DFT results

formula	space group	system	method	mean density of states in a window of roughly ±0.4 eV centred on EF [states/eV per atom]
TiNbCN	P3m1, trigonal	-	LDA	0.301
Pt2Mo-type VNi2	-	neutral vanadium antisite on the Ni site, periodic cell with 27 atoms	r2SCAN	0.892